Calculated properties

r2SCAN+rVV10 predicts that the potassium copper cobalt hydride K2CuCoH6 (P-3m1) (remark: doubtful: it includes the strain energy of another functional's geometry) has a formation energy of -0.25 eV/atom.
PET-MAD-S 1.6 (machine-learned potential) gives In3Ga3PSb5 (Pm) a lowest optical phonon at the zone centre (negative if imaginary) of 38.34 cm⁻¹.
DFT (PBEsol) predicts that AgFe2SbTe4 (Aem2) (+2.4% biaxial strain in the (001) plane, other dimensions held) has a magnetic moment of 0.03 μB/atom.
r2SCAN+D3(BJ) gives Ag2Cl6LiP (R3) a calculated band gap of 3.36 eV.
HSE06 hybrid DFT gives Ca2Zr3O8 (C2/m) a calculated smallest direct gap of 5.548 eV.
PET-OMat-S (machine-learned potential) predicts that TaTiMoPd intermetallic (P4mm) has a lowest optical phonon at the zone centre (negative if imaginary) of 105.7 cm⁻¹.
r2SCAN meta-GGA predicts that MnNiSi4 (P4/mmm) has a density of states within about 0.2 eV of the Fermi level of 0.432 states/eV per atom.
DFT (PBEsol) predicts that NbMoRuCo intermetallic (F-43m) (-1.2% uniaxial strain along [111]) has a magnetic moment of 0.11 μB/atom.